Crystal & Space group & Method & Result & experimental value \\
\hline
Ba2TeI2 & P-3m1 & r²SCAN+rVV10 shifted to the HSE06 gap & ordinary-ray index of refraction at a wavelength of 589 nm 2.15; n_c(589 nm) 2.11 & - \\
Li3Sm2YTe6 & C2/m & r²SCAN+rVV10 shifted to the HSE06 gap & refractive index at 589 nm normal to the ab plane 3.03; refractive index along the b axis at 589 nm 3.27; refractive index for 589 nm light polarised parallel to the a-axis 3.27 & - \\
Cs2KSn2F7 & C2/m & r²SCAN shifted to the HSE06 gap & refractive index at 589 nm for light polarized at 3° to a 1.63; n (λ = 589 nm, E nearly ⊥ ab) 1.66; refractive index along the b axis at 589 nm 1.68 & - \\
MgZr(PO4)2·4H2O & P-1 & r²SCAN shifted to the HSE06 gap & 589 nm refractive index for polarization 43° off the c-axis 1.60; real part of the refractive index at 589 nm with the electric field 13° off the b axis 1.62; refractive index at 589 nm for light polarized at 41° to a 1.63 & - \\
Li2SrMnCl8 & P-1 & r²SCAN+U+rVV10 shifted to the HSE06 gap & real part of the refractive index at 589 nm with the electric field 48° off the b axis 2.02; refractive index at 589 nm for light polarized at 43° to a 2.14; refractive index at 589 nm for light polarized at 48° to a 2.28 & - \\
BaPO3F & P21/c & r²SCAN shifted to the HSE06 gap & refractive index at 589 nm for light polarized at 36° to a 1.62; refractive index along the b axis at 589 nm 1.63; 589 nm refractive index for polarization 51° off the c-axis 1.63 & - \\
Li2In2TeSe3 & C2 & r²SCAN+rVV10 shifted to the HSE06 gap & n_c(589 nm) 2.61; refractive index along the b axis at 589 nm 2.63; refractive index at 589 nm normal to the bc plane 2.64 & - \\
Li4MnV3(PO4)4 & Pm & r²SCAN+U shifted to the HSE06 gap & refractive index along the b axis at 589 nm 1.71; 589 nm refractive index for polarization 7° off the c-axis 1.72; principal refractive index at 589 nm (axis close to the bc-plane normal) 1.73 & - \\
C6H6CuN5 & Pmmn & r²SCAN+rVV10 shifted to the HSE06 gap & refractive index for 589 nm light polarised parallel to the a-axis 1.83; refractive index along the b axis at 589 nm 1.64; n_c(589 nm) 1.78 & - \\
La2OCl3 & C2/m & r²SCAN+rVV10 shifted to the HSE06 gap & refractive index at 589 nm for light polarized at 11° to a 1.33; refractive index along the b axis at 589 nm 2.98; 589 nm refractive index for polarization 37° off the c-axis 3.54 & - \\
Tl2BiAuBr6 & P1 & r²SCAN+rVV10 shifted to the HSE06 gap & real part of the refractive index at 589 nm with the electric field 51° off the b axis 2.31; 589 nm refractive index for polarization 22° off the c-axis 2.36; principal refractive index at 589 nm (axis close to the bc-plane normal) 2.45 & - \\
Cs3LiCo2Br8 & P-3m1 & r²SCAN+U+rVV10 shifted to the HSE06 gap & ordinary-ray index of refraction at a wavelength of 589 nm 1.76; n_c(589 nm) 1.79 & - \\
Li2CaUF8 & I-4 & r²SCAN+U shifted to the HSE06 gap & ordinary-ray index of refraction at a wavelength of 589 nm 1.51; n_c(589 nm) 1.54 & - \\
LiSr2CoN2 & P42/mnm & r²SCAN shifted to the HSE06 gap & ordinary-ray index of refraction at a wavelength of 589 nm 3.24; n_c(589 nm) 3.02 & - \\
K2AgRhBr6 & P-3m1 & r²SCAN+rVV10 shifted to the HSE06 gap & ordinary-ray index of refraction at a wavelength of 589 nm 2.12; n_c(589 nm) 2.09 & - \\
SnS & Cmc21 & r²SCAN+rVV10 shifted to the HSE06 gap & refractive index for 589 nm light polarised parallel to the a-axis 4.21; refractive index along the b axis at 589 nm 4.52; n_c(589 nm) 4.42 & SnS (orthorhombic): refractive index = 3.6 (single crystal, infrared, extrapolated to zero wavelength, excluding lattice and free-carrier parts, infrared reflection) \\
FeOF & Pmc21 & r²SCAN+U shifted to the HSE06 gap & refractive index for 589 nm light polarised parallel to the a-axis 2.14; refractive index along the b axis at 589 nm 2.03; n_c(589 nm) 2.03 & - \\
Li3AcP2 & P-3m1 & r²SCAN shifted to the HSE06 gap & ordinary-ray index of refraction at a wavelength of 589 nm 3.51; n_c(589 nm) 3.46 & - \\
RbTlBiBr6 & P312 & r²SCAN+rVV10 shifted to the HSE06 gap & ordinary-ray index of refraction at a wavelength of 589 nm 2.29; n_c(589 nm) 2.23 & - \\
FePdTeO6 & C2 & r²SCAN+U shifted to the HSE06 gap & 589 nm refractive index for polarization 22° off the c-axis 2.05; refractive index along the b axis at 589 nm 2.40; refractive index at 589 nm for light polarized at 22° to a 2.58 & - \\
TlCoCrSe3 & P21/m & r²SCAN shifted to the HSE06 gap & refractive index at 589 nm for light polarized at 7° to a 3.37; refractive index along the b axis at 589 nm 3.59; n (λ = 589 nm, E nearly ⊥ ab) 3.89 & - \\
VOF3 & Pca21 & r²SCAN+rVV10 shifted to the HSE06 gap & refractive index for 589 nm light polarised parallel to the a-axis 1.60; refractive index along the b axis at 589 nm 1.75; n_c(589 nm) 1.89 & - \\
C20H16Br2 & P-1 & r²SCAN+rVV10 shifted to the HSE06 gap & refractive index at 589 nm for light polarized at 17° to a 1.68; 589 nm refractive index for polarization 42° off the c-axis 2.04; real part of the refractive index at 589 nm with the electric field 39° off the b axis 2.10 & - \\
Na2PbUCl8 & P2/m & r²SCAN+U shifted to the HSE06 gap & refractive index at 589 nm for light polarized at 39° to a 1.72; refractive index along the b axis at 589 nm 1.79; 589 nm refractive index for polarization 41° off the c-axis 1.80 & - \\
matlockite-type CaBrF & - & r²SCAN+rVV10 shifted to the HSE06 gap & ordinary-ray index of refraction at a wavelength of 589 nm 1.81; n_c(589 nm) 1.75 & - \\
CoSeO3·H2O & P21/c & r²SCAN+U+rVV10 shifted to the HSE06 gap & refractive index along the b axis at 589 nm 1.76; 589 nm refractive index for polarization 54° off the c-axis 1.86; refractive index at 589 nm for light polarized at 14° to a 1.92 & - \\
C12H14O6 & C2221 & r²SCAN+rVV10 shifted to the HSE06 gap & refractive index for 589 nm light polarised parallel to the a-axis 1.70; refractive index along the b axis at 589 nm 1.74; n_c(589 nm) 1.67 & - \\
Ca2I3Br & P-3m1 & r²SCAN+rVV10 shifted to the HSE06 gap & ordinary-ray index of refraction at a wavelength of 589 nm 1.94; n_c(589 nm) 1.92 & - \\
CsLiTeBr6 & P312 & r²SCAN+rVV10 shifted to the HSE06 gap & ordinary-ray index of refraction at a wavelength of 589 nm 2.25; n_c(589 nm) 2.19 & - \\
C12H10B2N2O2 & P21/c & r²SCAN+rVV10 shifted to the HSE06 gap & refractive index at 589 nm for light polarized at 48° to a 1.74; 589 nm refractive index for polarization 18° off the c-axis 1.95; refractive index along the b axis at 589 nm 2.03 & - \\
RbLiZnH4 & P21/m & r²SCAN shifted to the HSE06 gap & 589 nm refractive index for polarization 37° off the c-axis 1.77; refractive index at 589 nm for light polarized at 52° to a 1.80; refractive index along the b axis at 589 nm 1.81 & - \\
CsDySnBr6 & P312 & r²SCAN+rVV10 shifted to the HSE06 gap & ordinary-ray index of refraction at a wavelength of 589 nm 1.96; n_c(589 nm) 1.90 & - \\